First-principles data

When B2 CoAl [Pm-3m] is calculated with HSEsol, the average volume per atom is 10.9 Å³/atom.
When B1 SrSe is calculated with PET-OMAD-S (machine-learned potential), the ν_VRH is 0.229, the polycrystalline P-wave velocity is 4.046 km/s, the vt (polycrystal) is 2.398 km/s and the Debye temperature (elastic) is 255.2 K.